RPBE on r²SCAN geometries run on Sn atom occupying an Ta site in amorphous Ta36Si14N50, mean over sites (remark: not checked against measurements; a learned potential made the glass; the glass settled further at some sites; only 1 site gave a value) finished: substitution energy (against bulk Sn and bulk Ta) = 3.07 eV